[r2SCAN+rVV10] Rb3PrAc2S6 (space group C2/m): VB1–VB2 splitting = 0.00 eV
[r2SCAN+rVV10] CdGa4Sb4Se (space group R3m): VB1–VB2 splitting = 0.00 eV